Computed values

compound; symmetry; case; theory; remark; result
one Pb atom on an unsupported 1H-MoS2 monolayer in which a single Mo is replaced with Re; -; -; r2SCAN+rVV10; this method missed its lab check; "depth of the deepest binding site below the free-atom energy (positive if bound) 1.14 eV; saddle-point energy for passing through, measured from the free-atom limit 5.17 eV; energy at the most stable site relative to bulk Pb 1.97 eV; energy of the penetration transition state referenced to bulk Pb 8.27 eV; ΔE at the most stable site, relative to an adatom on the defect-free sheet -0.02 eV; energy change from an adatom on the pristine sheet to the transition state for crossing the sheet 6.28 eV"
Ru; P6_3/mmc; substitutional Mn-Mn pair on Ru sites, 96-site supercell, pair separation 2.71 Å, ideal site separation 2.71 Å, 4 common host neighbors, antiparallel spins; RPBE on rescaled r2SCAN geometries; "the same calculation in r2SCAN missed its lab check on indium's pairs in Cu and Ag; the functionals find different magnetic states"; pair binding energy (positive when binding is favorable) 0.009 eV
Cu; Fm-3m; Ni-P pair (Ni on Cu's site and P on Cu's site), 108-site supercell, 2.29 Å apart, on lattice sites 2.53 Å apart, sharing 4 host neighbours; RPBE on rescaled r2SCAN geometries; the same calculation in r2SCAN missed its lab check on indium's pairs in Cu and Ag; pair binding energy (positive when binding is favorable) 0.133 eV
nickel silicide NiSi; Pnma; arsenic–nitrogen pair, where arsenic replaces silicon and nitrogen is displaced from the center of a vacant nickel site,, MnP prototype, 96-site cell, d_pair = 2.82 Å, d_sites = 2.36 Å, no host atom neighboring both defects, N adjacent to 3 Si + 1 Ni; RPBE on rescaled r2SCAN geometries; "not checked against measurements; may include binding to the vacancy beside N; the interaction reaches far, so further shells and periodic images may matter"; pair binding energy (positive when binding is favorable) 0.180 eV
Mo; Im-3m; Cl_Mo–F_Mo pair (with F off-center), 108-site cell, d_pair = 3.09 Å, site-to-site distance 4.46 Å, 3 host neighbors in common, CN(F–Mo) = 5; r2SCAN; "this method missed its lab check on indium's pairs in Cu and Ag; may include binding to the vacancy beside F; the interaction reaches far, so further shells and periodic images may matter"; pair binding energy (positive when binding is favorable) 0.092 eV
one P atom on free-standing monolayer 1H-WSe2 with two Se vacancies, one in each face and as close as they can be; -; -; RPBE-D3(0) on r2SCAN+rVV10 geometries; barely checked against measurements; "E(host) + E(free atom) − E(host + atom) at the lowest-energy site 4.32 eV; ΔE vs a pristine-sheet adatom (deepest site) -3.78 eV"
Co; Fm-3m; Ti_Co-C_i pair, 108-site cell, d_pair = 2.05 Å, 4 host neighbors in common, CN(C–Co) = 5; PBEsol on rescaled r2SCAN geometries; not checked against measurements; pair binding energy (positive when binding is favorable) -0.187 eV
one Y atom on free-standing monolayer 1T-TiS2 with one S vacancy in the upper face; -; -; RPBE on r2SCAN+rVV10 geometries; the same calculation in r2SCAN+rVV10 missed its lab check; "depth of the deepest binding site below the free-atom energy (positive if bound) 5.33 eV; saddle-point energy for passing through, measured from the free-atom limit -3.47 eV; ΔE at the most stable site, relative to an adatom on the defect-free sheet 0.47 eV; energy change from an adatom on the pristine sheet to the transition state for crossing the sheet 2.34 eV"
Al; Fm-3m; N-S pair, with N interstitial and S substituting off-center for Al,, 108-site supercell, pair separation 3.49 Å, 1 common host neighbor, N coordinated by 4 Al and S by 3 Al; PBEsol on rescaled r2SCAN geometries; "not checked against measurements; may include binding to the vacancy beside S"; pair binding energy (positive when binding is favorable) 0.087 eV
Ir; Fm-3m; off-center F_Ir paired with off-center O_Ir, supercell of 108 sites, F and O 2.22 Å apart on sites 2.72 Å apart, no host atom adjacent to both, 3 Ir around F, 2 Ir around O; RPBE on rescaled r2SCAN geometries; "the same calculation in r2SCAN missed its lab check on indium's pairs in Cu and Ag; may include binding to the vacancies beside the guests; the interaction reaches far, so further shells and periodic images may matter"; pair binding energy (positive when binding is favorable) 0.620 eV
intermetallic RuAl; Pm-3m; Ti_Al-N_i pair, CsCl-type structure, 108-site supercell; PBEsol on rescaled r2SCAN geometries; not checked against measurements; E_bind for the most energetically favourable geometry found (positive if bound) 0.447 eV
Sc/1H-MoSe2 free-standing monolayer with a four-Se vacancy cluster made of two adjacent empty columns (one Sc atom); -; -; r2SCAN+rVV10; this method missed its lab check; "depth of the deepest binding site below the free-atom energy (positive if bound) 5.85 eV; saddle-point energy for passing through, measured from the free-atom limit -4.51 eV; energy at the most stable site relative to bulk Sc -1.65 eV; energy of the penetration transition state referenced to bulk Sc -0.31 eV; ΔE at the most stable site, relative to an adatom on the defect-free sheet -3.84 eV; energy change from an adatom on the pristine sheet to the transition state for crossing the sheet -2.50 eV"
single Re atom on free-standing ML 1H-WS2 with an in-plane S divacancy, both vacancies in the top face at adjacent sites; -; -; rev-vdW-DF2 on r2SCAN+rVV10 geometries; the same calculation in r2SCAN+rVV10 missed its lab check; "depth of the deepest binding site below the free-atom energy (positive if bound) 4.80 eV; saddle-point energy for passing through, measured from the free-atom limit -1.40 eV; ΔE at the most stable site, relative to an adatom on the defect-free sheet -3.45 eV; energy change from an adatom on the pristine sheet to the transition state for crossing the sheet -0.05 eV"
Nb; Im-3m; Ti_Nb-O_i pair, 108 atoms in the defect-free supercell; RPBE on rescaled r2SCAN geometries; not checked against measurements; E_bind for the most energetically favourable geometry found (positive if bound) 0.478 eV
NiAl; Pm-3m; Ti-O pair (Ti on Al's site and O off-centre on a vacant Ni site), CsCl type structure, 108-site supercell, 1.97 Å apart, on lattice sites 2.48 Å apart, sharing 3 host neighbours, O beside 3 Al and 1 Ni; r2SCAN; "not checked against measurements; may include binding to the vacancy beside O"; pair binding energy (positive when binding is favorable) 0.551 eV
Cd/InSe monolayer with one upper-face Se monovacancy (one Cd atom, no substrate); -; -; r2SCAN+rVV10; "this method missed its lab check; a lower state that displaces an atom of the sheet isn't counted"; "depth of the deepest binding site below the free-atom energy (positive if bound) 0.34 eV; energy at the most stable site relative to bulk Cd 0.99 eV; ΔE at the most stable site, relative to an adatom on the defect-free sheet -0.14 eV"
Rh; Fm-3m; Mn_Rh-O_i pair, 108-atom host supercell, defects separated by 1.81 Å, no host atom adjacent to both, 3 rhodium atoms next to the oxygen; RPBE on rescaled r2SCAN geometries; not checked against measurements; pair binding energy (positive when binding is favorable) 0.656 eV
one O atom on free-standing graphene with a divacancy whose 4 rim atoms each carry one H; -; -; RPBE-D3(0) on r2SCAN+rVV10 geometries; "barely checked against measurements; a lower state that displaces an atom of the sheet isn't counted"; "E(host) + E(free atom) − E(host + atom) at the lowest-energy site 2.47 eV; deepest-site energy with respect to half an O2 molecule 0.41 eV; ΔE vs a pristine-sheet adatom (deepest site) -0.65 eV"
single Ta atom on unsupported pristine trigonal-prismatic (1H) monolayer WSe2 at 4% equibiaxial tensile strain; -; -; RPBE on r2SCAN+rVV10 geometries; the same calculation in r2SCAN+rVV10 missed its lab check; depth of the deepest binding site below the free-atom energy (positive if bound) 4.62 eV
single Na atom on unsupported pristine trigonal-prismatic (1H) monolayer WSe2 at 6% equibiaxial tensile strain; -; -; HSE06+rVV10 on r2SCAN+rVV10 geometries; the same calculation in r2SCAN+rVV10 missed its lab check; "depth of the deepest binding site below the free-atom energy (positive if bound) 1.70 eV; saddle-point energy for passing through, measured from the free-atom limit 0.90 eV"